Relaxed structures from a DFT study of the reaction O-Zr(C5H5)(NMe2)2* + H2O → O-Zr(C5H5)(NMe2)(OH)* + HNMe2 (co-reactant's ligand exchange; following O-H* + ZrCp(NMe2)3 → O-Zr(C5H5)(NMe2)2* + HNMe2; the grafted Zr is bonded to one O and one OH of the surface) on amorphous HfO2 with 6.7 OH per nm²

They can include metastable forms, forms that only their symmetry keeps from distorting, and reference structures, such as a clean host or a free molecule. Many lattices were held, and may come from another functional. Learned potentials proposed many of the starting structures, and made any amorphous part.

A slab (7 C, 25 H, 28 Hf, 1 N, 64 O and 1 Zr atoms), relaxed in r2SCAN+rVV10 with the first 49 atoms held:
126
Lattice="11.0452 0 0 -0.3012 10.8186 0 0 0 30" pbc="T T F"
H 3.936 6.808 6
O 4.146 7.474 6.655
H 0.503 1.544 7.021
H 2.618 3.776 7.006
O 1.034 0.885 7.479
O 1.971 3.436 7.627
H 6.892 8.544 7.691
O 1.544 9.102 7.87
O 9.528 8.735 8.066
Hf 3.057 7.979 8.209
H 4.377 10.627 8.22
O 2.018 6.307 8.3
O 4.565 9.685 8.312
O 6.901 8.256 8.61
Hf -0.088 9.996 8.558
O 10.165 4.413 8.75
Hf 2.333 1.742 8.914
O 4.261 1.958 8.916
Hf 1.026 4.792 8.981
H 6.879 6.044 8.958
O 9.872 0.572 9.287
O 6.962 5.309 9.578
O 7.57 2.533 9.751
Hf 8.725 8.243 9.782
O 1.72 0.124 9.932
Hf 5.617 9.168 10.042
O 1.548 3.061 10.13
Hf 8.717 4.309 10.109
O 3.958 7.954 10.117
Hf 5.618 2.347 10.356
O 9.403 6.454 10.39
O 10.53 9.066 10.431
O 5.564 0.263 10.567
Hf 8.797 1.012 10.78
O 7.66 9.826 10.836
O 0.983 5.385 10.872
O 5.046 4.194 10.951
O 6.887 7.56 10.973
O 9.74 2.813 11.216
Hf 6.206 5.764 11.69
O 1.466 8.172 11.661
Hf 0.732 10.249 11.7
Hf -0.152 6.857 11.828
Hf 0.517 3.438 11.92
O 7.726 4.499 11.956
O 4.279 2.08 12.061
O 6.846 1.814 12.203
Hf 3.387 7.977 12.179
O 5.192 9.052 12.168
O 9.971 0.168 12.256
O 0.993 1.479 12.339
O 4.176 6.116 12.33
Hf 5.167 0.302 12.63
O 10.281 5.034 12.573
O 2.797 10.174 12.555
Hf 4.024 4 12.764
O 9.404 8.11 12.786
Hf 7.376 8.667 12.759
O 2.084 3.891 13.152
O 6.766 6.858 13.487
O 6.701 10.45 13.481
Hf 7.484 3.143 13.607
O 5.775 4.25 13.595
O 0.454 9.915 13.724
O 0.407 6.863 13.882
Hf 10.792 1.067 13.98
O 8.863 1.737 14.25
O -0.068 3.156 14.207
O 3.036 8.115 14.252
O 4.443 0.139 14.528
Hf 10.209 5.152 14.555
Hf 10.155 8.613 14.73
Hf 2.253 10.09 14.746
O 8.272 4.705 14.819
H 5.779 4.89 14.891
O 7.929 8.758 14.883
O 3.183 5.203 15.011
Hf 7.908 0.147 15.13
O 1.57 1.227 15.071
O 6.57 1.879 15.09
Hf 1.854 3.333 15.146
O 3.89 2.855 15.255
Hf 1.905 6.8 15.344
O 9.623 10.529 15.383
Hf 7.416 6.715 15.473
O 9.491 6.85 15.532
O 0.725 5.051 15.815
O 5.848 5.316 15.82
O 0.983 8.621 15.839
Hf 4.926 1.341 16.072
H 5.101 7.729 16.419
O 6.011 7.798 16.742
O 3.116 10.68 16.706
O 6.219 10.692 16.678
Hf 4.171 4.672 16.796
H 6.063 9.735 16.849
O 2.953 6.505 17.135
O 2.334 3.594 17.232
H 2.481 10.805 17.419
O 5.011 2.8 17.593
H 1.649 4.171 17.593
O 7.911 6.52 17.565
H 8.787 6.217 17.815
H 3.06 6.932 17.988
H 5.447 2.92 18.442
H 7.326 4.195 18.492
O 4.931 5.455 18.462
H 4.346 9.292 18.492
Zr 6.288 6.762 18.911
H 6.893 9.911 19.051
C 4.923 8.903 19.323
H 8.775 4.031 19.491
C 7.689 4.231 19.524
C 6.273 9.23 19.617
H 7.234 3.388 20.076
N 7.386 5.5 20.161
H 3.495 7.525 20.347
C 4.475 7.98 20.294
C 6.657 8.496 20.757
C 5.55 7.709 21.168
H 7.632 8.52 21.224
H 9.013 5.329 21.501
C 7.923 5.5 21.5
H 7.739 6.445 22.01
H 5.526 7.022 22.002
H 7.481 4.695 22.114

A slab (7 C, 25 H, 28 Hf, 1 N, 64 O and 1 Zr atoms), relaxed in r2SCAN+rVV10 with the first 49 atoms held:
126
Lattice="11.0452 0 0 -0.3012 10.8186 0 0 0 30" pbc="T T F"
H 3.936 6.808 6
O 4.146 7.474 6.655
H 0.503 1.544 7.021
H 2.618 3.776 7.006
O 1.034 0.885 7.479
O 1.971 3.436 7.627
H 6.892 8.544 7.691
O 1.544 9.102 7.87
O 9.528 8.735 8.066
Hf 3.057 7.979 8.209
H 4.377 10.627 8.22
O 2.018 6.307 8.3
O 4.565 9.685 8.312
O 6.901 8.256 8.61
Hf -0.088 9.996 8.558
O 10.165 4.413 8.75
Hf 2.333 1.742 8.914
O 4.261 1.958 8.916
Hf 1.026 4.792 8.981
H 6.879 6.044 8.958
O 9.872 0.572 9.287
O 6.962 5.309 9.578
O 7.57 2.533 9.751
Hf 8.725 8.243 9.782
O 1.72 0.124 9.932
Hf 5.617 9.168 10.042
O 1.548 3.061 10.13
Hf 8.717 4.309 10.109
O 3.958 7.954 10.117
Hf 5.618 2.347 10.356
O 9.403 6.454 10.39
O 10.53 9.066 10.431
O 5.564 0.263 10.567
Hf 8.797 1.012 10.78
O 7.66 9.826 10.836
O 0.983 5.385 10.872
O 5.046 4.194 10.951
O 6.887 7.56 10.973
O 9.74 2.813 11.216
Hf 6.206 5.764 11.69
O 1.466 8.172 11.661
Hf 0.732 10.249 11.7
Hf -0.152 6.857 11.828
Hf 0.517 3.438 11.92
O 7.726 4.499 11.956
O 4.279 2.08 12.061
O 6.846 1.814 12.203
Hf 3.387 7.977 12.179
O 5.192 9.052 12.168
O 9.97 0.166 12.253
O 0.993 1.476 12.335
O 4.185 6.12 12.335
Hf 5.168 0.304 12.638
O 10.27 5.032 12.554
O 2.801 10.182 12.564
Hf 4.032 4.001 12.778
O 9.397 8.124 12.787
Hf 7.366 8.647 12.781
O 2.086 3.889 13.137
O 6.793 6.835 13.518
O 6.702 10.44 13.497
Hf 7.477 3.14 13.604
O 5.777 4.254 13.625
O 0.457 9.921 13.72
O 0.411 6.857 13.855
Hf 10.777 1.06 13.967
O -0.081 3.145 14.169
O 3.041 8.13 14.248
O 8.852 1.73 14.264
O 4.453 0.16 14.542
Hf 10.211 5.138 14.528
Hf 10.159 8.629 14.716
Hf 2.266 10.104 14.743
O 8.271 4.697 14.814
H 5.795 4.909 14.937
O 7.902 8.738 14.932
O 3.199 5.214 14.966
Hf 7.896 0.145 15.148
O 1.552 1.221 15.067
O 6.561 1.875 15.086
Hf 1.838 3.309 15.111
O 3.871 2.857 15.22
Hf 1.9 6.805 15.308
O 9.611 10.526 15.377
Hf 7.483 6.662 15.527
O 9.514 6.848 15.463
O 0.744 5.03 15.752
O 0.971 8.621 15.82
O 5.846 5.353 15.863
Hf 4.923 1.392 16.098
O 3.123 10.715 16.709
Hf 4.106 4.679 16.755
O 6.256 10.786 16.764
H 5.433 7.737 16.879
O 2.801 6.469 17.123
O 6.362 7.629 17.129
H 6.153 9.895 17.133
O 2.314 3.551 17.196
H 9.951 4.773 17.167
H 8.395 3.928 17.397
H 2.497 10.814 17.433
O 5.073 2.901 17.557
H 1.635 4.115 17.587
H 10.22 6.986 17.631
N 8.324 6.013 17.717
C 9.028 4.736 17.766
H 2.973 6.842 17.99
H 8.862 8.054 18.008
C 9.27 7.051 18.174
H 5.687 3.161 18.284
O 4.694 5.588 18.424
H 9.361 4.489 18.79
Zr 6.438 6.172 18.93
H 9.5 6.955 19.244
O 6.74 4.2 19.379
H 7.56 3.822 19.705
H 5.098 9.01 19.695
H 7.77 8.994 19.88
C 5.691 8.279 20.23
C 7.103 8.267 20.322
C 5.196 7.165 20.946
H 4.16 6.868 21.027
C 7.481 7.141 21.086
H 8.491 6.851 21.341
C 6.3 6.456 21.466
H 6.253 5.538 22.033
